Calculated properties

crystal  system  method  remark  result
gaseous CBrI3  name: bromotriiodomethane  binary-encounter-Bethe (BEB) theory on G0W0 levels//ωB97X-D3(BJ)  not checked against measurements  total electron-impact ionization cross section at 70 eV 22.5 Å²; total electron-impact ionization cross section at 100 eV 20.6 Å²; total electron-impact ionization cross section at 200 eV 15.0 Å²; total electron-impact ionization cross section at 500 eV 8.21 Å²; total electron-impact ionization cross section at 1000 eV 4.84 Å²
H2 adsorbed on Ir(211) precovered with 2.2 acac per nm²  1.82 nm² cell, acac: acetylacetonate  r2SCAN+rVV10//rev-vdW-DF2  the same calculation in rev-vdW-DF2 missed its lab check on clean surfaces; it may split as it lands  adsorption energy (negative if bound) -0.10 eV